Calculated properties

L10 VRh; LDA; energy of formation: -0.37 eV per atom